First-principles data

With DFT (r2SCAN), we obtain for orthorhombic Ca2F6Pd (#64) a vibrational Helmholtz free energy at 50 K of 49 meV per atom, a vibrational Helmholtz free energy at 100 K of 47 meV per atom, a vibrational Helmholtz free energy at 200 K of 36 meV per atom, a vibrational Helmholtz free energy at 298 K of 15 meV per atom, a vibrational Helmholtz free energy at 600 K of -87 meV per atom and a vibrational Helmholtz free energy at 1000 K of -281 meV per atom.

With DFT (r2SCAN), we obtain for rhombohedral ClF6Na3Sn2 (#167) a vibrational Helmholtz free energy at 50 K of 38 meV per atom, a vibrational Helmholtz free energy at 100 K of 34 meV per atom, a vibrational Helmholtz free energy at 200 K of 16 meV per atom, a vibrational Helmholtz free energy at 298 K of -12 meV per atom, a vibrational Helmholtz free energy at 600 K of -139 meV per atom and a vibrational Helmholtz free energy at 1000 K of -365 meV per atom.